Y5ScAs3Te3 (Cm) by MACE-MPA-0 (machine-learned potential) -> transverse speed of sound in a polycrystal 2.660 km/s, elastic Debye temperature 295.2 K
ordered Li<sub>4</sub>Sr<sub>0.5</sub>Ca<sub>0.5</sub>Bi<sub>2</sub> (P2/m) by MACE-MPA-0 (machine-learned potential) -> transverse speed of sound in a polycrystal 2.102 km/s, elastic Debye temperature 239.7 K
ordered Pt<sub>2</sub>AgSe<sub>2.5</sub>S<sub>0.5</sub> (Cm) by DFT (PBEsol) -> transverse speed of sound in a polycrystal 1.507 km/s, elastic Debye temperature 187.0 K
ordered Ta<sub>0.5</sub>Nb<sub>0.5</sub>MoAs<sub>4</sub> (Pm) by MACE-MPA-0 (machine-learned potential) -> transverse speed of sound in a polycrystal 3.188 km/s, elastic Debye temperature 405.7 K
Cu2ZnGeTe3Se (Cm) by PET-MAD-S 1.6 (machine-learned potential) -> transverse speed of sound in a polycrystal 2.074 km/s, elastic Debye temperature 233.3 K
ordered Sc<sub>4</sub>SnSe<sub>0.5</sub>S<sub>2.5</sub> (Immm) by PET-MAD-S 1.6 (machine-learned potential) -> transverse speed of sound in a polycrystal 3.239 km/s, elastic Debye temperature 394.6 K
ordered Cs<sub>0.5</sub>Rb<sub>1.5</sub>PdH<sub>4</sub> (P-4) by DFT (PBEsol) -> transverse speed of sound in a polycrystal 1.331 km/s, elastic Debye temperature 160.6 K
ordered Sn<sub>0.25</sub>Si<sub>0.5</sub>Ge<sub>0.25</sub>Se<sub>2</sub> (C2) by MACE-MPA-0 (machine-learned potential) -> transverse speed of sound in a polycrystal 1.635 km/s, elastic Debye temperature 175.1 K